Computed values

crystal, space group, functional, Y 4d PDOS at EF (states/eV/Y atom), Pd 4d PDOS at EF (states/eV/Pd atom), Ga 4s PDOS at EF (states/eV/Ga atom), Ga 4p PDOS at EF (states/eV/Ga atom)
GaPdY4, C2/c, r²SCAN, 1.03, 0.16, 0.033, 0.41